When Sn substituting for Nb in beta-Nb2C (space group P-31m) (1 in 18) is calculated with r²SCAN+SOC (remark: doubtful: the average over energy may be far from the value at the Fermi level itself, and can even change the other way), the density of states within about 0.4 eV of the Fermi level is 0.432 states/eV per atom. When a neutral V$_\text{Sn}$ center in BaAu$_2$SnSb (space group I-4m2, tetragonal) (supercell size: 25 atoms) is calculated with HSE06 hybrid DFT, the density of states within about 0.4 eV of the Fermi level is 0.320 states/eV per atom. When Ca$_3$Cu$_2$Mn$_2$Sb$_4$ (space group P-3m1, trigonal) is calculated with r2SCAN meta-GGA, the density of states within about 0.4 eV of the Fermi level is 0.201 states/eV per atom and the largest spin moment on one atom is 4.081 μB. We ran PBEsol+SOC on a Fe$_\text{Al}$ center (site 2 of 2) in V$_8$Al$_4$CN$_3$ (space group P-3m1, trigonal) (x_Fe = 25%) and found that its density of states within about 0.4 eV of the Fermi level is 0.711 states/eV per atom, its net spin moment of the cell is 1.124 μB, its largest spin moment on one atom is 1.694 μB and its largest orbital moment on one atom, in size is 0.071 μB. When NbSn2PtSe8 (space group P2/m) is calculated with r²SCAN+D3(BJ), the density of states within about 0.4 eV of the Fermi level is 0.307 states/eV per atom. We ran r2SCAN meta-GGA on MgFe2Pd9 (space group P4/mmm) and found that its density of states within about 0.4 eV of the Fermi level is 0.693 states/eV per atom, its spin polarisation near the Fermi level is -27.95 % and its largest spin moment on one atom is 3.542 μB. When a neutral S$_\text{i}$ center in InCoTiS$_3$ (space group P2$_1$/m, monoclinic) (supercell size: 36 atoms) is calculated with r2SCAN meta-GGA, the density of states within about 0.4 eV of the Fermi level is 0.303 states/eV per atom, the spin polarisation near the Fermi level is -23.76 %, the net spin moment of the cell is 9.641 μB and the largest spin moment on one atom is 1.762 μB. When a neutral Al$_\text{Ga}$ center (site 3 of 3) in Sc$_2$Ga$_8$Al (space group P4/mmm, tetragonal) (supercell size: 44 atoms) is calculated with DFT (PBEsol), the density of states within about 0.4 eV of the Fermi level is 0.365 states/eV per atom. When an Ag$_\text{Pd}$ center (site 1 of 3) in La$_2$Pd$_4$Ge$_3$Si (space group P-4m2, tetragonal) (1 out of 16) is calculated with DFT (PBEsol), the density of states within about 0.4 eV of the Fermi level is 0.512 states/eV per atom. We ran HSE06 hybrid DFT on MgNiIn (space group Pnma, orthorhombic) and found that its density of states within about 0.4 eV of the Fermi level is 0.365 states/eV per atom. When a neutral V$_\text{Ta}$ center (next to 4 Pd, 6 Ta and 4 W) in Ta$_5$W$_4$Pd (space group P4/mmm, tetragonal) (supercell size: 40 atoms) is calculated with r²SCAN+SOC, the density of states within about 0.4 eV of the Fermi level is 0.674 states/eV per atom. We ran HSE06 hybrid DFT on a neutral Ti$_\text{Mo}$ center (next to 6 Mo and 2 Ti) in TiMo$_8$ (space group I4/mmm, tetragonal) (supercell size: 27 atoms) and found that its density of states within about 0.4 eV of the Fermi level is 0.457 states/eV per atom.